First-principles data

crystal & symmetry & functional & result \\
\hline
Ca3Sc2HfAs6 & C2/m, monoclinic & DFT (r2SCAN) & closest Hf–As contact distance 2.72 angstrom; closest Sc–As contact distance 2.76 angstrom; closest Ca–As contact distance 2.96 angstrom \\
Mg6Ag10In & P-31m & DFT (r2SCAN) & closest Mg–Ag contact distance 2.76 angstrom; minimum Ag–Ag interatomic distance 2.82 angstrom; closest Ag–In contact distance 3.01 angstrom \\
Ca5Mg2 & R-3m, rhombohedral & DFT (r2SCAN) & closest Ca–Mg contact distance 3.39 angstrom \\
A15 V3Pd & Pm-3n, cubic & DFT (r2SCAN) & minimum V–V interatomic distance 2.40 angstrom; closest V–Pd contact distance 2.68 angstrom \\
Y2WMoSi2C & Cm & DFT (r2SCAN) & closest W–C contact distance 1.99 angstrom; closest Mo–C contact distance 2.01 angstrom; minimum Si–Si interatomic distance 2.47 angstrom; closest Y–C contact distance 2.60 angstrom \\
Pd2NiAl & Fm-3m, cubic & DFT (r2SCAN) & closest Pd–Al contact distance 2.59 angstrom; closest Pd–Ni contact distance 2.59 angstrom \\
Na2CoAgH6 & P-3m1 & DFT (r2SCAN) & closest Co–H contact distance 1.54 angstrom; closest Ag–H contact distance 2.11 angstrom; closest Na–H contact distance 2.36 angstrom \\
NbMo2Se4S2 & R3m & r2SCAN+rVV10 & closest Nb–S contact distance 2.48 angstrom; closest Mo–Se contact distance 2.53 angstrom \\
LaY2Ag6 & P6/mmm, hexagonal & DFT (r2SCAN) & minimum Ag–Ag interatomic distance 2.69 angstrom; closest Y–Ag contact distance 3.24 angstrom; closest La–Ag contact distance 3.28 angstrom \\
TlY2AgS4 & Cmcm & DFT (r2SCAN) & closest Ag–S contact distance 2.48 angstrom; closest Y–S contact distance 2.73 angstrom; closest Tl–S contact distance 3.07 angstrom \\
Mg3PdGa3Si2 & P-62m, hexagonal & DFT (r2SCAN) & closest Ga–Si contact distance 2.53 angstrom; closest Pd–Ga contact distance 2.61 angstrom; closest Mg–Pd contact distance 2.71 angstrom \\
Y3HfRh4 & P4/mmm & DFT (r2SCAN) & closest Hf–Rh contact distance 2.80 angstrom; closest Y–Rh contact distance 2.92 angstrom \\
Ca2Co2Rh2IrB4 & Fmmm, orthorhombic & DFT (r2SCAN) & closest Co–B contact distance 2.05 angstrom; closest Rh–B contact distance 2.09 angstrom; closest Ir–B contact distance 2.12 angstrom; closest Ca–Rh contact distance 3.01 angstrom \\
PtCuZnGa & F-43m, cubic & DFT (r2SCAN) & closest Cu–Zn contact distance 2.61 angstrom; closest Pt–Ga contact distance 2.61 angstrom; closest Pt–Zn contact distance 2.61 angstrom \\
Mg3RhZn8 & R3m & DFT (r2SCAN) & minimum Zn–Zn interatomic distance 2.47 angstrom; closest Mg–Zn contact distance 2.81 angstrom; closest Rh–Zn contact distance 2.88 angstrom \\
SrCe2Se4 & I-42d, tetragonal & r2SCAN+rVV10 & closest Ce–Se contact distance 2.99 angstrom; closest Sr–Se contact distance 3.08 angstrom \\
Rb3HoEr2O6 & C2/m, monoclinic & DFT (r2SCAN) & closest Er–O contact distance 2.28 angstrom; closest Ho–O contact distance 2.29 angstrom; closest Rb–O contact distance 2.90 angstrom \\
Hf2Zn2Ga & Cmmm, orthorhombic & DFT (r2SCAN) & minimum Zn–Zn interatomic distance 2.47 angstrom; closest Zn–Ga contact distance 2.62 angstrom; closest Hf–Zn contact distance 2.83 angstrom \\
Ca2Pt4Sn3Bi & P-4m2, tetragonal & DFT (r2SCAN) & closest Pt–Sn contact distance 2.59 angstrom; closest Pt–Bi contact distance 2.75 angstrom; closest Ca–Pt contact distance 3.40 angstrom \\
Zr2OsPdSb2 & I-42d, tetragonal & DFT (r2SCAN) & closest Os–Sb contact distance 2.72 angstrom; closest Zr–Os contact distance 2.74 angstrom; closest Zr–Pd contact distance 2.76 angstrom \\
Sr2PtAl3 & P63/mmc, hexagonal & DFT (r2SCAN) & closest Pt–Al contact distance 2.71 angstrom; closest Sr–Al contact distance 3.23 angstrom \\
NiZn2 & Cmcm & DFT (r2SCAN) & closest Ni–Zn contact distance 2.51 angstrom; minimum Zn–Zn interatomic distance 2.53 angstrom \\
Ca4RhZn & C2/c, monoclinic & DFT (r2SCAN) & closest Ca–Rh contact distance 2.92 angstrom; closest Ca–Zn contact distance 3.17 angstrom \\
CaRuVO6 & P-31c, trigonal & DFT (r2SCAN) & closest V–O contact distance 1.87 angstrom; closest Ru–O contact distance 1.94 angstrom; closest Ca–O contact distance 2.37 angstrom \\
BaMg3Pd2 & Cmcm, orthorhombic & DFT (r2SCAN) & closest Mg–Pd contact distance 2.66 angstrom; closest Ba–Mg contact distance 3.47 angstrom \\
NaIn2VF6 & R-3m, rhombohedral & r2SCAN+U & closest V–F contact distance 1.95 angstrom; closest Na–F contact distance 2.28 angstrom; closest In–F contact distance 2.87 angstrom \\
C6H8Ag5N3O11S2 & C2/m, monoclinic & r2SCAN+rVV10 & closest Ag–N contact distance 2.10 angstrom; closest Ag–O contact distance 2.31 angstrom \\
Sr3Ca & Pm-3m & DFT (r2SCAN) & closest Sr–Ca contact distance 4.22 angstrom; minimum Sr–Sr interatomic distance 4.22 angstrom \\
BaIr2P2 & C2/c, monoclinic & DFT (r2SCAN) & closest Ir–P contact distance 2.29 angstrom; closest Ba–P contact distance 3.17 angstrom \\
RbCuCl4 & C2/c, monoclinic & r2SCAN+rVV10 & closest Cu–Cl contact distance 2.16 angstrom; closest Rb–Cl contact distance 3.33 angstrom \\
Ti5MoZn2 & I4/mmm, tetragonal & DFT (r2SCAN) & closest Ti–Mo contact distance 2.74 angstrom; minimum Ti–Ti interatomic distance 2.74 angstrom; closest Ti–Zn contact distance 2.76 angstrom \\
C15H10F6S2 & P-1, triclinic & r2SCAN+rVV10 & closest C–H contact distance 1.08 angstrom; closest C–F contact distance 1.34 angstrom; minimum C–C interatomic distance 1.36 angstrom; closest C–S contact distance 1.71 angstrom \\